| Formula | Symmetry | Method | Result |
|---|---|---|---|
| SrNiP2O8 | C2/m, monoclinic | r2SCAN+U | electron density-of-states effective mass 5.4 m0; N_c at room temperature 3.1e+20 per cm³; energy separation to the next conduction band 0.43 eV; effective mass of a hole (m*_h) 4.9 m0; valence band DOS mass 11 m0; N_v at room temperature 9.3e+20 per cm³ |
| C10H18O4 | P-1, triclinic | r2SCAN+rVV10 | electron density-of-states effective mass 4.3 m0; N_c at room temperature 2.2e+20 per cm³; energy separation to the next conduction band 2.38 eV; effective mass of a hole (m*_h) 7.2 m0; valence band DOS mass 14 m0; N_v at room temperature 1.3e+21 per cm³ |
| PdK2S8O26 | P-1, triclinic | r2SCAN meta-GGA | electron density-of-states effective mass 20 m0; N_c at room temperature 2.3e+21 per cm³; energy separation to the next conduction band 2.68 eV; valence band DOS mass 26 m0; N_v at room temperature 3.4e+21 per cm³; energy offset between the first and second valence bands 0.39 eV |
| SrCl2F2 | C2/m, monoclinic | r2SCAN meta-GGA | electron density-of-states effective mass 3.6 m0; N_c at room temperature 1.7e+20 per cm³; energy separation to the next conduction band 3.26 eV; effective mass of a hole (m*_h) 4.2 m0; valence band DOS mass 11 m0; N_v at room temperature 9e+20 per cm³ |
| RbCuHF6 | P1 | r2SCAN meta-GGA | electron density-of-states effective mass 20 m0; N_c at room temperature 2.3e+21 per cm³; gap to the next-higher conduction band in the same spin channel 0.31 eV; effective mass of a hole (m*_h) 35 m0; valence band DOS mass 22 m0; N_v at room temperature 2.5e+21 per cm³ |
| PtZnF5 | C2/c, monoclinic | r2SCAN meta-GGA | electron density-of-states effective mass 9.0 m0; N_c at room temperature 6.8e+20 per cm³; gap to the next-higher conduction band in the same spin channel 0.52 eV; effective mass of a hole (m*_h) 0.69 m0; valence band DOS mass 7.9 m0; N_v at room temperature 5.6e+20 per cm³ |
| Ra2PoO | P4/nmm, tetragonal | r2SCAN+rVV10 | electron density-of-states effective mass 0.41 m0; N_c at room temperature 6.6e+18 per cm³; energy separation to the next conduction band 0.10 eV; effective mass of a hole (m*_h) 0.96 m0; valence band DOS mass 2.9 m0; N_v at room temperature 1.2e+20 per cm³ |
| InNaF3 | C2/m, monoclinic | r2SCAN meta-GGA | electron density-of-states effective mass 0.63 m0; N_c at room temperature 1.2e+19 per cm³; energy separation to the next conduction band 2.08 eV; effective mass of a hole (m*_h) 3.8 m0; valence band DOS mass 12 m0; N_v at room temperature 9.9e+20 per cm³ |
| V2CrNa3S6 | C2/m, monoclinic | r2SCAN meta-GGA | electron density-of-states effective mass 1.8 m0; N_c at room temperature 6e+19 per cm³; gap to the next-higher conduction band in the same spin channel 0.45 eV; absolute energy difference between the majority- and minority-spin conduction band edges 0.95 eV; effective mass of a hole (m*_h) 1.6 m0; valence band DOS mass 2.8 m0 |
| Fe2Mn3O8 | Pmn21, orthorhombic | r2SCAN+U | electron density-of-states effective mass 2.4 m0; N_c at room temperature 9.4e+19 per cm³; gap to the next-higher conduction band in the same spin channel 0.09 eV; absolute energy difference between the majority- and minority-spin conduction band edges 1.58 eV; effective mass of a hole (m*_h) 3.8 m0; valence band DOS mass 3.9 m0 |
| C7H10AgN3O3 | P-1, triclinic | r2SCAN+rVV10 | electron density-of-states effective mass 7.8 m0; N_c at room temperature 5.5e+20 per cm³; energy separation to the next conduction band 0.20 eV; effective mass of a hole (m*_h) 11 m0; valence band DOS mass 6.3 m0; N_v at room temperature 4e+20 per cm³ |
| C16H20N2O6 | P-1, triclinic | r2SCAN+rVV10 | electron density-of-states effective mass 9.7 m0; N_c at room temperature 7.6e+20 per cm³; energy separation to the next conduction band 0.07 eV; effective mass of a hole (m*_h) 8.4 m0; valence band DOS mass 9.9 m0; N_v at room temperature 7.9e+20 per cm³ |
| FeNd4OS6 | P63mc, hexagonal | r2SCAN meta-GGA | electron density-of-states effective mass 6.0 m0; N_c at room temperature 3.7e+20 per cm³; gap to the next-higher conduction band in the same spin channel 0.00 eV; absolute energy difference between the majority- and minority-spin conduction band edges 1.63 eV; effective mass of a hole (m*_h) 16 m0; valence band DOS mass 9.0 m0 |
| C8H8ClN3O5Ru | P-1, triclinic | r2SCAN+rVV10 | electron density-of-states effective mass 9.0 m0; N_c at room temperature 6.8e+20 per cm³; energy separation to the next conduction band 0.37 eV; effective mass of a hole (m*_h) 14 m0; valence band DOS mass 8.8 m0; N_v at room temperature 6.6e+20 per cm³ |
| RbPBr3 | P-1 | r2SCAN+rVV10 | electron density-of-states effective mass 1.4 m0; N_c at room temperature 4.2e+19 per cm³; energy separation to the next conduction band 0.34 eV; effective mass of a hole (m*_h) 3.4 m0; valence band DOS mass 4.3 m0; N_v at room temperature 2.2e+20 per cm³ |
| Si3As4 | P-43m, cubic | r2SCAN meta-GGA | electron density-of-states effective mass 0.66 m0; N_c at room temperature 1.3e+19 per cm³; energy separation to the next conduction band 0.00 eV; effective mass of a hole (m*_h) 0.37 m0; valence band DOS mass 2.6 m0; N_v at room temperature 1.1e+20 per cm³ |